Simulation summary

a single Bi adatom on bare tetragonal W2N(001), of the β-Mo2N type by transition-state theory on RPBE with rev-vdW-DF2's prefactor (remark: the same calculation in r2SCAN+rVV10 missed its lab check on barriers; the surface is metastable, as it has a lower form) => rate constant k_hop(25 °C) per path, easiest direction 1.5e-12 s⁻¹, rate constant k_hop(100 °C) per path, easiest direction 1.1e-07 s⁻¹, rate constant k_hop(250 °C) per path, easiest direction 0.041 s⁻¹, rate constant k_hop(400 °C) per path, easiest direction 49 s⁻¹
bare monoclinic HfO2(001), N atom (bonded to N, and to O and Hf of the surface) of intact adsorbed N2O, coverage 0.95 per nm² by r2SCAN on r2SCAN+rVV10 geometries (remark: the surface is metastable, as it has a lower form) => ground-state QTAIM charge of N -0.01 e
beta-Ga2O3, (Li(Ga)–Cl(O)) defect complex, charge +1, spin 1, on the Ga site with 4 O at a mean 1.84 Å and the O site with 3 Ga at a mean 1.91 Å, about Cs symmetry, nucleus: O with 3 Ga at 1.86 to 2.04 Å, 2.4 Å from the atom with the most spin, mean of 2 alike by r2SCAN on HSE06 geometries => eQV_zz/h at the ¹⁷O nucleus 1.81 MHz, Voronoi atomic spin population ρ 0.208 electrons
hydroxylated α-Al2O3(0001) surface with 15.3 bridging OH groups per nm², C atom (in C4H10AlO3; bonded to 2 H, C and Al; one of 2 alike) of the adsorbed product of the step O-AlEt2* + O3 → O-AlEt(CH2CH2-OOOH)* (earlier: AlEt3 monomer binds at O-H and loses Et as C2H6), areal coverage of 0.73 per square nanometer by HSE06 ΔSCF on r2SCAN+rVV10 geometries (remark: its lab check passed, but had no case like this; the product may have lower forms) => EB(C 1s) (adsorbate-free surface E_vac = 0, calibrated to one experimental line) 287.37 eV
amorphous In-Ga-Zn-O (In:Ga:Zn = 3:2:1), O atom (of a hydroxyl; neighbours Ga at 1.90 Å (which has 4 O), In at 2.21 Å (6 O); H at 0.976 Å; 0.98 Å from the defect) at interstitial H (charge +1; as a hydroxyl; nearest metals Ga at 2.4 Å, Ga at 2.7 Å, In at 2.8 Å, Ga at 3.1 Å and Ga at 3.4 Å), 1 eV smearing, energy calibration from the experimental ZnO peak position by r2SCAN with a full core hole (remark: not checked against measurements; a learned potential made the glass) => O K-edge σ_abs at peak 1 of 2 1.50 Mb, O K-edge XANES peak height (absolute cross section, 2nd of 2 peaks) 1.17 Mb
BCl3 adsorbed on AlN(0001), with three F for every four top Al atoms, coverage 1.00 per nm², intact by r2SCAN+rVV10 (remark: the slab has an unscreened polarization field; a bond of the surface opens) => net Bader charge of the adsorbate 0.06 e, vacuum level shift upon adsorption 0.73 eV
TaC [Fm-3m], interstitial Nb (Nb(i)) diffusion by PBEsol on r2SCAN geometries (remark: not checked against measurements) => activation energy for migration in three dimensions 0.42 eV, highest saddle-point energy along the Nb diffusion path relative to bulk Nb 12.29 eV
hydroxylated bixbyite In2O3(111), with 3.4 bridging OH per nm², band of the antisymmetric Si-C stretch of CH3 bonded to Si (mixed with the rock of CH3 bonded to Si; one mode per cell) at the reacting site after the step O-H* + SiMe3(NMe2) → O-SiMe3* + HNMe2, 1.8 nm² cell by rev-vdW-DF2 (remark: not checked against measurements; the product may have lower forms) => IR intensity per cell with the field normal to the surface 0.0 km/mol
FePt [P4/mmm], cleavage on the (001) plane, L10 structure, cut between atomic planes 1.86 Å apart, with Fe outermost on one side and Pt on the other by GGA-PBEsol => maximum local magnetic moment at a rigid opening of 1.4 Å 3.01 μB, maximum local magnetic moment at a rigid opening of 1.9 Å 3.00 μB, maximum local magnetic moment at a rigid opening of 2.6 Å 2.98 μB, maximum local magnetic moment at a rigid opening of 3.6 Å 2.97 μB, largest magnetic moment on any atom after complete rigid separation 2.96 μB
amorphous In-Ga mixed oxide with a molar In-to-Ga ratio of 1:5, O atom (of a hydroxyl; neighbours Ga at 1.88 Å (which has 5 O), Ga at 1.88 Å (4 O); H at 0.971 Å; 0.97 Å from the defect) at interstitial H (charge +1; as a hydroxyl; nearest metals Ga at 2.4 Å, Ga at 2.5 Å, Ga at 2.7 Å, Ga at 2.7 Å and In at 3.5 Å), 1 eV smearing, energy calibration from the experimental ZnO peak position by LAK with a full core hole on r2SCAN geometries (remark: not checked against measurements; a learned potential made the glass; includes a lasting rearrangement of the glass) => σ_peak of the O K-edge absorption (single peak) 1.62 Mb
bare Al(111), band of the symmetric Ru-C stretch of CH bonded to two C and Ru (one mode per cell) at the reacting site after the step RuCp2 → Ru(C5H5)* + C5H5*, 1.1 nm² cell by rev-vdW-DF2 (remark: such values missed their lab check in r2SCAN+rVV10; the product may have lower forms) => vibrational frequency in the harmonic approximation 311 1/cm
aqueous-phase Ga–O bond scission by HF + H3O⁺ in the Ga2O3 model cluster Ga(OH)F(H2O)-OGa(OH)2(H2O), 3 extra explicit H2O, [preassociated etchant] = 1 M, via initial coordination of the entering group to the metal by r2SCAN-D4/SMD//B3LYP-D4 (remark: this method missed its lab check; includes the metal's uptake of water; the metal may hold too few waters; forms with a further bridge, which can be much lower, were left out) => ΔG(separated reactants → product complex) at 25 °C -64.5 kJ mol⁻¹
rutile GeO2 [P42/mnm], Cd on Ge's site, charge -1, spin 1/2, about D2h symmetry, nucleus: Ge with 6 O at 1.79 to 1.93 Å, 3.48 Å from the atom with the most spin, mean of 4 alike by PBEsol on HSE06 geometries (remark: the isotropic part lacks core polarization) => isotropic ⁷³Ge hyperfine constant 0.58 MHz, anisotropic ⁷³Ge hyperfine coupling constant b (A∥ = a + 2b) -0.03 MHz
amorphous In-Ga mixed oxide with a molar In-to-Ga ratio of 3:1, In atom (bonded to 5 O; 3.50 Å from the defect) at an O vacancy (charge 0; the missing O was bonded to 3 In and 1 Ga; nearest metals Ga at 1.6 Å, In at 2.0 Å, In at 2.3 Å, In at 2.7 Å and Ga at 3.4 Å) by HSE06 on r2SCAN geometries (remark: such values missed their lab check, which had only other elements; a learned potential made the glass; it may ionize in a larger cell) => ¹¹⁵In C_Q 184 MHz
exchange reaction WBr5(g) + Al(CH3)2Cl(g) → WBr4Cl(g) + Al(CH3)2Br(g) by collision-limit rate theory on ωB97M-V//ωB97X-D3(BJ) (remark: not checked against measurements; no saddle was found, and the real rate may be far lower; strong spin-orbit coupling is left out) => upper-bound log₁₀[k∞(100 °C)/(cm³ molec⁻¹ s⁻¹)] -9.9, upper-bound log₁₀[k∞(200 °C)/(cm³ molec⁻¹ s⁻¹)] -9.8, upper-bound log₁₀[k∞(300 °C)/(cm³ molec⁻¹ s⁻¹)] -9.8, upper-bound log₁₀[k∞(400 °C)/(cm³ molec⁻¹ s⁻¹)] -9.8
Ga dangling bond (backed by three As) with Si in place of the Ga near the interface of Al2O3 on In0.5Ga0.5As(110), interface 1 (upper (110) face of In0.5Ga0.5As under Al2O3), 1.1 Å into In0.5Ga0.5As by r²SCAN (remark: one site in one model; the same calculation in HSE06 missed its lab check) => (+1/0) charge transition level above the VBM of In0.5Ga0.5As 0.12 eV
amorphous InGaZnO4 with 6.9 OH per nm², reaction O-H* + ZnMe2 → O-ZnMe* + CH4 (first ligand exchange), 1.16 nm² cell by r2SCAN+rVV10 (remark: one patch of a glass that a learned potential made) => new Zn-O bond length in the product 1.87 Å
bare Ru(0001), band of the Si-H stretch of SiH bonded to three Ru (one mode per cell) at the reacting site before the step SiH3* → SiH2* + H* (earlier: SiH4 dissociates at its bond to H), 1.0 nm² cell by rev-vdW-DF2 (remark: not checked against measurements; other bonds also changed, which the equation doesn't show) => IR intensity per cell with the field normal to the surface 29 km/mol
ZrHfO4 [P21], Re(Hf) defect, alloy with an ordered atomic arrangement by HSE (remark: spin-orbit coupling matters here, and is left out; less sure for a partly filled d or f shell; the host's gap may be too narrow) => (3+/2+) triple donor level above the valence band 1.61 eV, (3+/2+) triple donor level below the conduction band 4.13 eV, (2+/+) double donor level above the valence band 1.92 eV, (2+/+) double donor level below the conduction band 3.82 eV, (+/0) donor level above the valence band 3.00 eV, (+/0) donor level below the conduction band 2.74 eV
hydroxylated anatase TiO2 (001) facet with 4.7 singly coordinated OH groups per nm², C atom (in C8H20N2Ti; bonded to 2 H, N and C; one of 4 alike) of the adsorbed product of the step O-H* + O-Ti(NEt2)3* → (O)2Ti(NEt2)2* + HNEt2 (earlier: Ti(NEt2)4 binds at O-H and loses NEt2 as HNEt2), areal coverage of 0.78 per square nanometer by r2SCAN ΔSCF on r2SCAN+rVV10 geometries (remark: not checked against measurements; the real surface's full reconstruction is left out; the product may have lower forms) => core-level C 1s binding-energy shift (relative to C bonded to 2 H, N and C in gaseous Ti(NEt2)4) 0.33 eV, initial-state part of the C 1s shift (relative to C bonded to 2 H, N and C in gaseous Ti(NEt2)4) 1.18 eV, final-state (screening) part of the C 1s shift (relative to C bonded to 2 H, N and C in gaseous Ti(NEt2)4) -0.85 eV
an extra W atom in amorphous Si3N4, charge 0, mean over cells' lowest sites by r²SCAN (remark: a learned potential made the glass; the guest binds to a flaw of the glass in some cells) => W Bader charge 1.09 e, total magnetization 1 μB
Si-Si scission by F⁻(aq) (Si model cluster: SiH(SiH3)2-SiH3), 1 explicit waters beyond the reactants, c(etchant) = 1 mol/L, associative by PBE0-D3(BJ)/SMD//B3LYP-D4 (remark: this method missed its lab check; with so few waters the separated reactants lie too high, so the etchant seems too reactive) => G(reactant complex) − G(separated reactants) at 25 °C 26.4 kJ mol⁻¹, G_rel of the 1st intermediate (adduct, T = 25 °C, referenced to separated reactants) 19.1 kJ mol⁻¹, free energy of the second transition state (Si–Si bond breaking) with respect to the isolated reactants at 25 °C 84.7 kJ mol⁻¹, second-intermediate free energy referenced to the free reactants (bond broken, entering group bonded to the centre, 25 °C) 69.0 kJ mol⁻¹, G_rel of TS3 (Si–O formation + H transfer, 25 °C, zero at isolated reactants) 81.4 kJ mol⁻¹, ΔG(separated reactants → product complex) at 25 °C -18.1 kJ mol⁻¹
hydrogen-terminated Ge(001)-2×1 surface, reaction SnCl4(g) + H* → SnCl3* + HCl(g) (exchange with a surface group; the two bonds swap partners) at a surface Ge atom, 2.56 nm² supercell by ωB97M-V//r2SCAN+rVV10 (remark: not checked against measurements) => energy of reaction between isolated reactants and isolated products -0.61 eV
polar Pca2₁ phase of HfO2 with 3.12 cat.% Be and compensating vacancies on 1.56% of O sites, epitaxially strained to the (001) plane of the polar phase at 0% biaxial strain, in its own lowest-energy orientation, single Hf31BeO63 SQS by GGA-PBEsol (remark: not checked against measurements) => relative energy with respect to the ferroelectric Pca2_1 film -0.1 meV per formula unit